[GW (G0W0 from PBE)] altaite (PbTe), +1.5% biaxial strain in (001), no Poisson relaxation: calculated E_gap = 1.10 eV; vs lab value: unstrained PbTe (cubic, Fm-3m): band gap 0.31 eV (298 K)